Simulation summary

| crystal | symmetry | method | mean Bader charge on sodium atoms [e] | mean Bader charge on nickel atoms [e] | mean Bader charge on phosphorus atoms [e] | mean Bader charge on oxygen atoms [e] |
|---|---|---|---|---|---|---|
| monoclinic Na4Ni7(PO4)6 | Cm | r²SCAN+U | 0.91 | 1.40 | 3.86 | -1.52 |